First-principles data

With rVV10, we obtain for Sc₂Te₂ClBr (Cm, #8) a hole effective mass mh* harmonically averaged over directions of 0.639 m_0.
Calculations on NaBaZnBi (F-43m) with r2SCAN (remark: doubtful) yield a hole effective mass mh* harmonically averaged over directions of 0.805 m_0.
With PBEsol, we obtain for ordered Al₀.₈Ga₀.₂N (I4̄, #82) a hole effective mass mh* harmonically averaged over directions of 0.614 m_0, a Voigt–Reuss–Hill shear modulus of 116.3 GPa, a VRH Young's modulus of 292.1 GPa, an elastic modulus C11 of 323.8 GPa and an elastic modulus C12 of 117.0 GPa.
With HSE06+D3, we obtain for Sc2Si4O11 (P-1) (remark: doubtful) a hole effective mass mh* harmonically averaged over directions of 5.509 m_0.
With PBEsol, we obtain for monoclinic Y2O3 (C2/m) (+4.5% biaxial strain in the (010) plane) a hole effective mass mh* harmonically averaged over directions of 1.311 m_0, an energy relative to the unstrained structure of 42.38 meV per atom and an avg. in-plane stress (+ = tension) of 11.11 GPa.
With LDA, we obtain for CaCd₂S₃ (C2/m, #12) a hole effective mass mh* harmonically averaged over directions of 0.466 m_0.
Calculations on Cd₃Be₅S₄Se₄ (P3m1, #156) with r2SCAN yield a hole effective mass mh* harmonically averaged over directions of 0.445 m_0.
With r2SCAN+D3(BJ), we obtain for Cl (Cmce) (remark: doubtful) a hole effective mass mh* harmonically averaged over directions of 4.017 m_0.